Calculated properties

formula & symmetry & system & theory & remark & result \\
\hline
gaseous GeH2F & - & name: fluorogermyl radical & ωB97M-V//ωB97X-D3(BJ) & not checked against measurements & IE_v 9.26 eV; adiabatic ionisation potential (AIP) 8.21 eV; electron affinity (vertical) 1.35 eV; adiabatic electron affinity (AEA) 2.05 eV; anion VDE 2.56 eV \\
gas-phase dissociative ionization e⁻ + B(iPr)Cl2 → BCl2 + iPr⁺ + 2 e⁻ & - & - & ωB97M-V//ωB97X-D3(BJ) & not checked against measurements & 0 K thermochemical threshold energy 11.53 eV \\
Co(0001) with adsorbed OH and no other surface species or termination layer & - & coverage 1.19 × 10¹⁴ cm⁻², molecular state & r2SCAN+rVV10 & - & shortest bond length between an O atom of the adsorbate and an Co atom of the surface 1.98 Å; largest Δr(O–H) upon adsorption -0.012 Å \\
In_W defect 4.6 Å below the W(100) surface & - & - & BEEF-vdW on rescaled rev-vdW-DF2 geometries & the same calculation in rev-vdW-DF2 missed its lab check on pure metals & In-on-W defect formation energy E_f (chemical potentials: gas-phase InH3 − 3/2 H2 for In, elemental solid for W) 0.38 eV \\
antipolar orthorhombic ZrO2 (Pbca) with 6.25 cat.% La, 6.25 cat.% Y and charge-compensating oxygen vacancies (3.12% of O sites) & - & zero stress, one Zr28La2Y2O62 special quasirandom structure (SQS) & HSE06 on r2SCAN+rVV10 geometries & not checked against measurements; the polar phase is strongly distorted & shift of the highest occupied level from its position in the polar Pca2_1 phase, using anion alignment -0.11 eV; ΔE_CBM vs polar Pca21 phase (anion alignment) 0.08 eV \\
pristine m-HfO2(-111) & - & ordered monolayer of the phosphonic acid C10H6F17O3P (R-PO(OH)2 → RPO3H* + H*, R = 1H,1H,2H,2H-perfluorodecyl, H* on a surface anion), surface density 3.44 molecules per nm², 3 in each cell & r2SCAN+rVV10 on rev-vdW-DF2 geometries & not checked against measurements & average reaction energy per adsorbate (uncoated surface and gas as reference, negative = favourable) -4.17 eV \\
amorphous Si3N4, surface groups: 4.3 NH2/nm² + 4.3 NH/nm² & - & reaction [C4H10O3Si]H* + RuO4 → [C4H10O3Si]ORuO2(OH)* at a full inhibitor layer of butyltrihydroxysilane (bound by Si(nBu)(OH)3 + NH2* → SiC4H11O3* + NH3; 3.4 per nm²), cell footprint 1.16 nm², gas pressure set to 10 Pa & transition-state theory on optB88-vdW//r2SCAN+rVV10 & not checked against measurements; its edge-sharing tetrahedra may be unusually reactive; one patch of a glass that a learned potential made; the slab has a lower form; with estimated vibrations & activation energy for reaction out of the adsorbed state from the Arrhenius equation at 250 °C 0.80 eV; lg(k/s⁻¹) for the reaction starting from the adsorbed state, 250 °C 4.2; log10(k_−1/s⁻¹) for the reverse step at 250 °C -1.5; log10 γ (γ = reaction probability per collision) at 250 °C -7.2 \\
clean AlAs(110) & - & band of the antisymmetric deformation of CH3 bonded to C (6 modes per cell) at the reacting site after the step AsH2C(CH3)3(g) → AsHC(CH3)3* + H* (at two bonded surface atoms (bare Al and bare As)), 1.4 nm² surface cell & r2SCAN+rVV10 & the product may have lower forms & intensity-weighted average harmonic wavenumber 1479 1/cm; ω_harm (D in place of H) 1062 1/cm \\
step from TiBr4* + H* to TiBr3* + HBr* on the C49-TiSi2(021) slab terminated by silicon (axes chosen so that b > c > a) & - & - & r2SCAN+rVV10//rev-vdW-DF2 & this method puts whole depositions too far uphill; the surface itself rearranges & energy change of the surface reaction, each species adsorbed on its own 0.21 eV \\
Au & Fm-3m, no. 225 & freestanding nanowire (growth direction [110], diameter 1.33 nm), periodic cell containing 23 atoms & PBEsol on rescaled r2SCAN geometries & - & electronic density of states at the Fermi energy, N(EF) 0.281 states/(eV atom) \\
an isolated pair of neutral B and Sb atoms & - & lowest electronic state found, relative to the separate atoms & scalar-relativistic r2SCAN & not checked against measurements & two-body interaction energy at 0.9 Å separation 73.95 eV; two-body interaction energy at 1 Å separation 47.73 eV; two-body interaction energy at 1.1 Å separation 30.89 eV; two-body interaction energy at 1.2 Å separation 19.57 eV; two-body interaction energy at 1.3 Å separation 11.79 eV; two-body interaction energy at 1.4 Å separation 6.465 eV \\
OCH3-functionalized α-cristobalite SiO2(101) (4.9 groups nm⁻²) & - & reaction SiMe3(NMe2) → SiMe3* + NMe2* (opening one of the surface's Si-O bonds; SiMe3(NMe2) = (dimethylamino)trimethylsilane), surface cell area 1.63 nm² & optB88-vdW//r2SCAN+rVV10 & r2SCAN+rVV10 missed its lab check on barriers; a lower path may exist & ETS − E(separated reactants) 2.55 eV \\
the gas-phase reaction PtF6 → PtF5 + F & - & - & a collision-limit estimate on ωB97M(2)//PBE0-D3(BJ) & not checked against measurements; the functionals disagree widely; spin-orbit coupling is treated only roughly & upper-bound log10 k(p→∞) at 200 °C, with k in s⁻¹ -3.4; upper-bound log10 k(p→∞) at 300 °C, with k in s⁻¹ 0.4; upper-bound log10 k(p→∞) at 400 °C, with k in s⁻¹ 3.0 \\
HBr* dissociation to Br* and H* on the Si-terminated (112) surface of tetragonal MoSi2 & - & - & harmonic transition-state theory on r2SCAN+rVV10//rev-vdW-DF2 & the same calculation in rev-vdW-DF2 missed its lab check on barriers & log10(k1/s⁻¹), forward step, T = 200 °C 11.8; log10(k1/s⁻¹), forward step, T = 300 °C 11.8; log10(k1/s⁻¹), forward step, T = 400 °C 11.8; log10(k_rev/s⁻¹) at 300 °C, per site at unit coverages -4.5; log10 of the reactive sticking coefficient at 300 °C -0.3 \\
AsNb & I4_1md, no. 109 & isolated 1.13 nm thick (112) slab, 10-atomic-layer slab, asymmetrically terminated, topmost layer Nb, 300 K, J ∥ [1-10] & RPBE on rescaled r2SCAN geometries & not checked against measurements; functionals differ widely on its moments & ballistic conductance normalised to width 1.95 G₀/nm; area-specific ballistic conductance G_bal/A 0.133 ×10¹⁵ S/m²; ballistic G/A as a fraction of the bulk value 2.20; bulk-normalized conductivity (CRTA, same τ as bulk) 0.500; percentage of ballistic conductance carried by majority-spin electrons 51 % \\
a-Al2O3 with a surface OH coverage of 7.2 per nm² & - & MoCl5 adsorbed on a full inhibitor layer of hexafluoroacetylacetone (enol) (bound by Hhfac + OH* → C5HO2F6* + H2O; 2.7 per nm²), less one molecule per cell,, surface cell area 1.11 nm² & transition-state theory on HSE06-D3(BJ)//r2SCAN+rVV10 & not checked against measurements; one patch of a glass that a learned potential made; the slab has a lower form; with estimated vibrations & Arrhenius activation energy Ea,des for desorption of the intact molecule, T = 400 °C 0.83 eV; log10 of the molecular desorption rate constant in s⁻¹ at 250 °C 10.1; log10 of the molecular desorption rate constant in s⁻¹ at 400 °C 11.9; log10 of the molecular desorption rate constant in s⁻¹ at 550 °C 13.0 \\
the reaction MoO2F2* → MoO2F* + F* on Mo(110) precovered with 23.2 B per nm² & - & 1.12 nm² cell & harmonic transition-state theory on RPBE//rev-vdW-DF2 & may be too fast, as any rise to the separated fragments isn't counted & log10 of the reactive sticking coefficient at 300 °C -10.1 \\
LaAg2In & Fm-3m & r2SCAN structure & r2SCAN + spin-orbit coupling + Boltzmann transport with a constant relaxation time & the same calculation in r2SCAN missed its lab check on Hall coefficients for a constant mean free path; the lattice has imaginary phonons at 295 K in one or more functionals & ordinary Hall coefficient for ωcτ ≪ 1 at 295 K (RH < 0 for electrons) -0.031 ×10⁻¹⁰ m³/C \\
one K atom on free-standing monolayer 1T-HfSe2 with one Se vacancy in the upper face & - & - & HSE06+rVV10 on r2SCAN+rVV10 geometries & the same calculation in r2SCAN+rVV10 missed its lab check; a site away from the opening is lower & binding strength at the deepest site, measured from the isolated atom (positive if bound) 2.37 eV; ΔE at the most stable site, relative to an adatom on the defect-free sheet 0.19 eV \\
gas-phase dissociative electron attachment e⁻ + ZnCl(OEt) → Zn(OEt)⁻ + Cl & - & - & CCSD(T)//ωB97X-D3(BJ) & not checked against measurements & 0 K thermochemical threshold energy 2.84 eV \\
(111) surface of copper carrying 1.1 I per nm² on the terrace & - & etch step *CuI + *I → CuI2(g) (the Cu is an adatom, and takes I from the terrace), 0.88 nm² supercell & transition-state theory on RPBE//r2SCAN+rVV10 & not checked against measurements; the products lie above the transition state & log10 of the rate coefficient for barrier crossing in s⁻¹ at 25 °C 11.3; log10 of the rate coefficient for barrier crossing in s⁻¹ at 250 °C 11.8; log10 of the rate coefficient for barrier crossing in s⁻¹ at 600 °C 12.1 \\
Au2BaSn2 & P4/nmm, no. 129 & geometry optimized at the r²SCAN level & HSE06 + Boltzmann transport with a constant mean free path & the same calculation in r2SCAN missed its lab check; so anisotropic that a polycrystal's value can lie far from the mean & Hall carrier density at 295 K from the absolute value of the average Hall coefficient 3.01 ×10²² cm⁻³; Hall mobility per nm of mean free path at 295 K 1.30 cm2/V·s \\
amorphous InGaZnO4 with a low mass density of 5.53 g cm⁻³ & - & O atom (bonded to 1 In and 2 Ga at 1.85 to 2.13 Å), pristine, quenched model 5 & r²SCAN & such values missed their lab check; a learned potential made the glass & ¹⁷O C_Q 3.50 MHz; quadrupolar asymmetry parameter ηQ 0.36 \\
the reaction Al(CH3CH(CH2)CH3)2* + RhCl(PF3)2* → Al(CH3CH(CH2)CH3)2Cl* + Rh(PF3)2* on Al/Rh-terminated RhAl(110) & - & - & optB88-vdW//rev-vdW-DF2 & the same calculation in rev-vdW-DF2 missed its lab check; no saddle, as the path falls straight to the products & ΔE_max of the proposed path vs. separately adsorbed reactants 0.09 eV \\